DFT results

Calculations on HfTi5C3 (P31m) with PBEsol yield an E_form of -0.66 eV/atom.